Calculated properties

Q: What does rev-vdW-DF2 give for MoNbS2Se2 (No. 187) (under biaxial strain of +3% in the (0001) plane)?
A: The volume is 20.7 Å³/atom.

Q: What does PBE give for Sc2InAlN4 (scandium indium aluminum nitride) (No. 10) (under biaxial strain of -3% in the (010) plane)?
A: The volume is 10.7 Å³/atom.

Task: estimate the PBE result for WTaSi4 (tungsten tantalum silicide) (No. 65).
Answer: volume 14.2 Å³/atom

Task: estimate the PBEsol result for ScYGa2N4 (scandium yttrium gallium nitride) (No. 6).
Answer: volume 13.4 Å³/atom